{"compound": "monoclinic (P21/c) Hf0.5Zr0.5O2 with Yb on 18.8% of the cation sites and compensating vacancies on 4.69% of the O sites", "system": "stress-free, one quasi-random Hf13Zr13Yb6O61 cell", "method": "r2SCAN+rVV10", "remark": "the monoclinic phase is strongly distorted", "average Bader charge per Yb atom [e]": 2.21, "average Bader charge per Hf atom [e]": 2.71, "average Bader charge per Zr atom [e]": 2.67, "average Bader charge per O atom [e]": -1.36}
{"compound": "Hf₀.₅Zr₀.₅O₂ + 12.5 at.% Yb (cation basis), orthorhombic Pbca, antipolar, with 3.12% of O sites empty to balance the dopant charge", "system": "relaxed lattice parameters and positions (zero stress), one Hf₁₄Zr₁₄Yb₄O₆₂ SQS, no configurational averaging", "method": "r2SCAN+rVV10", "average Bader charge per Yb atom [e]": 2.22, "average Bader charge per Hf atom [e]": 2.72, "average Bader charge per Zr atom [e]": 2.68, "average Bader charge per O atom [e]": -1.36}